Computed values

transition-state theory on ωB97M-V//PBE0-D3(BJ) run on gas-phase reaction Rh(Me-amd)(C2H4)2 + NH3 → Rh(NH2)(C2H4)2 + HMe-amd, Me-amd: N,N'-dimethylacetamidinato (remark: not checked against measurements; the saddle lies below the separated products; the barrier from the reactants' complex may be much higher) finished: log10 of the effective first-order rate constant in s⁻¹ for 100 Pa of coreactant at 200 °C = -5.7, log10 of the effective first-order rate constant in s⁻¹ for 100 Pa of coreactant at 300 °C = -3.2, log10 of the effective first-order rate constant in s⁻¹ for 100 Pa of coreactant at 400 °C = -1.4
r²SCAN+rVV10 run on Mo(CO)6 on Si(111) whose top Si atoms each carry one CH3, non-dissociative adsorption, θ = 0.87 nm⁻² finished: distortion energy of the surface on adsorption = 0.00 eV, molecular deformation energy on adsorption = 0.00 eV, adsorbate-surface interaction energy E_int at the adsorbed geometry = -0.34 eV, E_ads,nl (nonlocal dispersion part of the adsorption energy) = -0.27 eV
r²SCAN (VASP) run on gallium phosphide (GaP) (space group F-43m), interstitial helium at a (110) antiphase domain boundary, laterally displaced from the ideal structure, net charge 0 e (e > 0) finished: Bader charge of He at the lowest-energy site in the fault = -0.1 e, d_min(He–Ga) at the minimum-energy site in the fault = 2.370 Å, net atomic charge of He from Bader analysis, far from the fault = -0.1 e, shortest He–Ga bond length far from the fault = 2.418 Å, relaxation volume at a bulk-like site far from the fault plane = 3.7 Å^3
transition-state theory on r²SCAN+rVV10 run on bare W(110), reaction Mo(CO)6 → Mo(CO)5* + CO* at a full inhibitor layer of benzaldehyde (bound by benzaldehyde → C7H5O* + ½ H2; 2.0 per nm²), 1.48 nm² cell, gas at 10 Pa (remark: not checked against measurements; from a constrained structure, not a true saddle; with estimated vibrations) finished: log10 of the net rate per site in s⁻¹ at 150 °C, ignoring competing reactions = -3.8, log10 of the net rate per site in s⁻¹ at 250 °C, ignoring competing reactions = -3.6, log10 of the net rate per site in s⁻¹ at 350 °C, ignoring competing reactions = -3.4
RPBE run on Rh (space group Fm-3m), Nb solute–vacancy exchange jump into a neighboring Rh site, jump distance 2.69 Å, fractional displacement (0, 0.5, 0.5) (remark: not checked against measurements) finished: migration barrier = 1.45 eV
r²SCAN-D4//ωB97X-D3(BJ) run on the gas-phase dissociative ionization e⁻ + GeMe(OH)2 → GeMe(OH)⁺ + OH + 2 e⁻ (remark: not checked against measurements) finished: thermodynamic threshold (T = 0 K) = 11.14 eV
r²SCAN+rVV10 run on β-ZrF4(100), reaction Zr(PMe3)2* + 4 F* → Zr vacancy + ZrF4(PMe3)2(g) at a top Zr atom (originally bonded to 6 F), 1.54 nm² cell (remark: not checked against measurements; a state may be metastable) finished: energy required for desorption of the etch product = 3.97 eV
one-shot HSE06 on r²SCAN+rVV10 orbitals and geometries run on substrate-free ZrO2 film with a thickness of 6 cation layers, cut parallel to the (010) plane of the polar Pca21 crystal, polar axis along c, 1 O replaced by NH on each surface per 27 Å² cell (remark: not checked against measurements) finished: γ_surf (mean of both faces, relative to the crystal and free NH3 and H2O at 0 K) = 2.45 J/m², energy with respect to the bulk monoclinic (P21/c) phase and isolated NH3 and H2O molecules at 0 K = 745.7 meV per cation, parent bulk phase energy with the monoclinic (P21/c) bulk set to zero = 62.4 meV per cation, reaction energy relative to the bare film per O replaced by NH, with NH3 consumed and H2O released (negative if favorable) = 1.174 eV
r²SCAN+rVV10//rev-vdW-DF2 run on H atom transfer from adsorbed CHNH to the Al-terminated θ-CuAl2(001) surface, leaving CNH* (remark: the same calculation in rev-vdW-DF2 missed its lab check) finished: activation energy (Ea) relative to the adsorbed reactant state = 1.69 eV
scalar-relativistic ωB97M-V run on an isolated pair of neutral Cu and Ag atoms, lowest electronic state found, relative to the separate atoms (remark: not checked against measurements) finished: V(r = 2.2 Å) = -1.648 eV
r²SCAN-D4//ωB97X-D3(BJ) run on loss of Br⁻ from GeH3Br on gas-phase electron attachment to leave neutral GeH3 (remark: not checked against measurements) finished: thermodynamic threshold (T = 0 K) = 0.15 eV
RPBE ΔSCF on r²SCAN+rVV10 geometries run on bare Cu(111), Si atom (bonded to 2 H, and to 3 Cu of the surface) of intact adsorbed Si3H8, coverage 1.14 per nm² (remark: not checked against measurements; partly dissociated, with a bond stretched by over 18%) finished: core-level Si 2p3/2 binding-energy shift (relative to Si bonded to 2 H and 2 Si in gaseous Si3H8, after adding the adsorbate-free surface's work function) = -1.82 eV